First-principles data

Crystal & Symmetry & Theory & Gap slope with pressure [meV/GPa] & Calculated gap slope with log volume [eV] & Calculated least direct gap slope with log volume [eV] & Log moment slope with log volume & Hydrostatic bulk modulus [GPa] \\
\hline
NaV(SO4)2 & C2/m & r2SCAN+U & 2.5 & -0.08 & -0.05 & 0.04 & 33.2 \\